{"formula": "Cs2PbClI2Br3", "sg": "Fmm2", "xc": "hybrid DFT (HSE06)", "energy of formation [eV per atom]": -1.20}